We ran r2SCAN on HSE06 geometries on a defect pair of a phosphorus-for-germanium substitution and a vacant silicon site in zinc-blende Si$_{0.5}$Ge$_{0.5}$ [F$\bar{4}$3m, No. 216] (ordered alloy, q = 0, S = 1/2, near-Cs symmetry) and found that its sum of Ge atomic spin populations is 0.68 electrons, its sum of P atomic spin populations is 0.01 electrons and its sum of Si atomic spin populations is 0.31 electrons.
We ran HSE06 on a nitrogen-for-oxygen substitution in α-quartz GeO$_2$ (spin-1 center in the +1 charge state, symmetry close to C1) (remark: a lower, rearranged state exists) and found that its sum of Ge atomic spin populations is -0.01 electrons, its sum of N atomic spin populations is 1.84 electrons and its sum of O atomic spin populations is 0.17 electrons.